Compound & Space group & Case & Method & Remark & Result \\
\hline
CuAu-I ordered InGaAs2 & P-4m2 & Sn on In's site, in the growth that favours it most & r2SCAN+rVV10 with HSE06 band edges & - & formation energy ΔE$_{f}$ with the Fermi level at the center of the bandgap -0.11 eV \\
beta-AgVO$_{3}$(010) & Cm & AgVO$_{3}$-terminated, with AgVO$_{3}$ beneath & r2SCAN & - & Δz of surface V (positive away from the slab center) 0.00 Å \\
rhombohedral SmFe3(BO3)4 & R32 & (11-23) slab, O (out of BO) termination above a half-occupied layer of B, Sm, a half-occupied layer of O, O, O, a half-occupied layer of Fe, BO, 2 O, a half-occupied layer of O and Fe, from the bulk band edges & HSE06 & 4f levels left out & E$_{vac}$ − E$_{VBM}$ 7.76 eV \\
LaInGeS4 & P21 & Fe on Ge's site, in the growth that favours it most & r2SCAN+rVV10 with HSE06 band edges & - & formation energy ΔE$_{f}$ with the Fermi level at the center of the bandgap 0.41 eV \\
cubic CaAu$_{3}$Ga & Pa$\bar{3}$ & dilute-limit Al incorporation & r2SCAN & it replaces Ga; with a chemical potential of -0.59 eV for the replaced atom & solution energy referenced to the solute's elemental chemical potential -0.85 eV \\
orthorhombic Gd$_{2}$GeO$_{5}$(210) & Pnma & terminated by 3 O, with 2 O beneath, from the bulk band edges & r2SCAN & - & EA 2.29 eV \\
Hf4TiN5 & I4/m & (100) surface, ending in half a plane of TiN over HfN & r2SCAN & - & direction-averaged surface stress (tensile positive) 1.8 N/m \\
monoclinic Sr$_{2}$YSbO$_{6}$ & P2$_{1}$/c & Mg atom occupying an Y lattice site (MgY) & r2SCAN with HSE06 band edges & - & (-/0) defect level above the top of the valence band 1.13 eV; (-/0) defect level below the bottom of the conduction band 4.64 eV \\
rhombohedral Zn$_{4}$SeS$_{3}$ & R3m & antisite S on the Zn sublattice (SZn), site at 0 0 0.5, multiplicity 3, Wyckoff letter a & r2SCAN with HSE06 band edges & further charges may be stable & N$_{unpaired}$ (q = +1) 1; N$_{unpaired}$ (q = 0) 0.00; N$_{unpaired}$ (q = -1) 1; N$_{unpaired}$ (q = -2) 0.00 \\
CuMg4O5 & I4/mmm & (110) surface, ending in CuMg4O5 over CuMg4O5 & r2SCAN & - & direction-averaged surface stress (tensile positive) 3.9 N/m \\
tetragonal AgCuIn$_{2}$S$_{4}$(102) & I$\bar{4}$2m & S-terminated, with AgCuIn$_{2}$S$_{2}$ beneath & r2SCAN & - & direction-averaged surface stress (tensile positive) 0.2 N/m \\
orthorhombic Hg$_{3}$CdS$_{4}$ & Pmn2$_{1}$ & Hg self-interstitial ($\mathrm{Hg_{i}}$), at the chemical potential limit most favorable to the defect & r2SCAN+rVV10 with HSE06 band edges & further charges may be stable & defect formation energy at the valence band maximum (q = +2) -0.16 eV; defect formation energy at the valence band maximum (q = +1) 0.71 eV; defect formation energy at the valence band maximum (q = 0) 1.59 eV \\